We ran DFT-LDA on TiTaSb [I4/mmm] and found that its modulus of elasticity in shear is 39 GPa and its elastic modulus is 107 GPa. We ran r2SCAN+rVV10 on LaSn$_{2}$ [Cmcm] and found that its modulus of elasticity in shear is 29 GPa and its elastic modulus is 74 GPa. We ran r2SCAN meta-GGA on AgZnAl2 [R3m] and found that its modulus of elasticity in shear is 46 GPa and its elastic modulus is 119 GPa. We ran r2SCAN meta-GGA on TaV$_{2}$C [Cm] and found that its modulus of elasticity in shear is 94 GPa and its elastic modulus is 241 GPa. When β-SrCN$_{2}$ is calculated with r2SCAN+rVV10, the modulus of elasticity in shear is 10 GPa and the elastic modulus is 28 GPa. We ran r2SCAN meta-GGA on WRu$_{3}$Si$_{2}$ [P2$_{1}$/m] and found that its modulus of elasticity in shear is 104 GPa and its elastic modulus is 277 GPa. When Mg$_{4}$Rh$_{3}$Zn [I4/mmm] is calculated with r2SCAN meta-GGA, the modulus of elasticity in shear is 56 GPa and the elastic modulus is 144 GPa. When NdFeO$_{3}$ [Pnma] is calculated with r2SCAN+U+rVV10, the modulus of elasticity in shear is 87 GPa and the elastic modulus is 226 GPa.